Q: What does BEEF-vdW give for Hf2Pt3Ni3 in Pmmm (remark: doubtful: the average over energy may be far from the value at the Fermi level itself, and can even change the other way)?
A: The electronic density of states near the Fermi level (within about 0.4 eV) is 0.283 states/eV per atom.

Task: estimate the PBEsol result for a neutral N vacancy (site 1 of 3) in In5N3P2 in R3m (30-atom cell) (remark: doubtful: it relaxed to a cell whose proportions differ from the given one's by over 8%).
Answer: electronic density of states near the Fermi level (within about 0.4 eV) 0.166 states/eV per atom

Task: estimate the DD-RSH-CAM result for I substituting for Cl (6-fold site) in Cs2ScCl5 in P4/mmm (1 in 20).
Answer: calculated largest gap near EF 7.130 eV and calculated energy separation between the highest filled and lowest empty states 7.130 eV

Q: What does PBEsol give for a Ga5PAs3Sb(010) slab in Imm2, No. 44 (4.0 Å film)?
A: The CBM depth below vacuum is 3.87 eV.

Task: estimate the r²SCAN result for a neutral Sc vacancy (site 1 of 2) in YSc3In2N6 in P2/m (24-atom cell).
Answer: average outward breathing displacement of the defect's nearest neighbours 0.147 Å and max. displacement of host atoms 0.159 Å

Task: estimate the r²SCAN result for Mn4GaAl in Cmmm (remark: doubtful: a missing or small moment may come from starting with too little spin, or none).
Answer: ΔEf 0.10 eV per atom

Q: What does DD-r2SCANH give for strontium indium gallium sulfide (SrInGaS4) in I222, No. 23?
A: The strong-absorption onset (α = 10 μm⁻¹) is 4.785 eV, the optical reflectance for 589 nm light is 14.64 %, the n at 589 nm is 2.240, the absorption index k at 589 nm is 0.000, the n at 193 nm is 3.009 and the absorption index k at 193 nm is 1.293.

Task: estimate the PET-MAD-S 1.6 (machine-learned potential) result for indium fluoride (In2F3) in C2/m, No. 12.
Answer: bulk elastic modulus 36 GPa